Computed values

Crystal, Symmetry, System, Method, Remark, Result
rhombohedral KLaTe2, "R-3m, rhombohedral", "Ba incorporated on the K sublattice (Ba_K), under the most favorable growth conditions for the defect", r2SCAN+rVV10 with HSE06 band edges, -, "E_f(q = +1, EF = E_VBM) -1.77 eV; E_f(q = 0, EF = E_VBM) 0.38 eV"
M'-YTaO4, P2/c, "Cl on O's site, site 4g at 0.25 0.08 0.6, in the growth that favours it most", r2SCAN with HSE06 band edges, -, "E_f(q = +1, EF = E_VBM) -1.84 eV; E_f(q = 0, EF = E_VBM) 2.93 eV; E_f(q = -1, EF = E_VBM) 7.85 eV"
ordoñezite (zinc antimonate), -, "H interstitial (H_i), under the most favorable growth conditions for the defect", r2SCAN with HSE06 band edges, -, "E_f(q = +1, EF = E_VBM) -1.97 eV; E_f(q = 0, EF = E_VBM) 0.77 eV"
orthorhombic Mo2O4(P2O7), "Pnma, orthorhombic", "Li interstitial (Li_i), under the most favorable growth conditions for the defect", r2SCAN with HSE06 band edges, further charges may be stable, "E_f(q = +1, EF = E_VBM) -2.23 eV; E_f(q = 0, EF = E_VBM) 0.78 eV"
Mg4ZrN4, P-1, "Li on Mg's site, site 2i at 0.24 1.0 0.08, in the growth that favours it most", r2SCAN with HSE06 band edges, further charges may be stable, "E_f(q = +1, EF = E_VBM) 2.47 eV; E_f(q = 0, EF = E_VBM) 1.56 eV; E_f(q = -1, EF = E_VBM) 2.26 eV"
tetragonal HgP2, "P43212, tetragonal", "S incorporated on the P sublattice (S_P), Wyckoff site 8b, x = 0.02, y = 0.02, z = 0.63, growth conditions minimizing the defect formation energy", r2SCAN with HSE06 band edges, -, "E_f(q = +1, EF = E_VBM) -0.20 eV; E_f(q = 0, EF = E_VBM) 1.29 eV; E_f(q = -1, EF = E_VBM) 2.46 eV"
monoclinic Ag2Al2Te3S, "C2, monoclinic", "vacant Ag site (Va_Ag), under the most favorable growth conditions for the defect", r2SCAN+rVV10 with HSE06 band edges, -, "E_f(q = 0, EF = E_VBM) 0.95 eV; E_f(q = -1, EF = E_VBM) 1.02 eV"
GaAl4P5, Imm2, "Mg on Al's site, site 4d at 0 0.2 0.0, in the growth that favours it most", r2SCAN with HSE06 band edges, -, "E_f(q = 0, EF = E_VBM) 1.75 eV; E_f(q = -1, EF = E_VBM) 1.82 eV"